Simulation summary

CuLaO2 (#194) / HISS / calculated Eg (direct) 4.484 eV / Voigt–Reuss–Hill shear modulus 30.74 GPa / Hill Young's modulus EH 84.48 GPa / c11 172.4 GPa / c12 70.95 GPa / c13 77.15 GPa
Sn6SiO8 (F-43m), +1.12% shear strain between [110] and [001] / r²SCAN+D3(BJ)-ATM / calculated Eg (direct) 2.232 eV
zincblende aluminium arsenide, biaxially strained by +1% in the (111) plane / HSE06 hybrid DFT / calculated Eg (direct) 2.668 eV; vs experiment: unstrained AlAs (F-43m): smallest direct gap = 3.0 eV (approximate)
Ag2ZnSnS4 (I-42m), -0.5% biaxial strain in the (110) plane / GLLB-SC / calculated Eg (direct) 1.282 eV
Cu2SnTe3 (Imm2), +1.6% biaxial strain in the (001) plane / HSE12s (remark: doubtful) / calculated Eg (direct) 0.352 eV
Ca4PCl5 (C2/m), +2% uniaxial strain along [100] / DD-PBE0 / calculated Eg (direct) 3.923 eV
MgSc2O4 (#160) / PBEsol0 / calculated Eg (direct) 5.728 eV
Sc2InYN4 (Cm) / HSE06 hybrid DFT / calculated Eg (direct) 2.431 eV
HfSi2GeO8 (#35), under an applied pressure of 3 GPa / SCAN / calculated Eg (direct) 3.397 eV
AuAgCa2O4 (#12) / vdW-DF / calculated Eg (direct) 0.926 eV
Na2KPOS3 (#8), biaxially strained by +1.5% in the (001) plane / HSE06 hybrid DFT / calculated Eg (direct) 4.373 eV
K3ClI2 (#164) / TM / calculated Eg (direct) 3.954 eV